| compound | symmetry | theory | remark | result |
|---|---|---|---|---|
| Nb₆Ta | No. 139 | HSE06 | doubtful: the k-mesh, or the interpolation on it, may be too coarse | density of electronic states g(E) within roughly 0.2 eV on either side of the Fermi level 1.142 states/eV per atom |
| BaMoS4 | I41/a | optPBE-vdW | - | enthalpy of formation -1.2 eV per atom |
| ordered InTe₀.₅Se₀.₅ | No. 164 | rev-vdW-DF2 | - | volume per atom 33 Å^3/atom |
| In₄RhLa₂Ge₂ | No. 139 | HSE06 | - | density of electronic states g(E) within roughly 0.2 eV on either side of the Fermi level 0.321 states/eV per atom |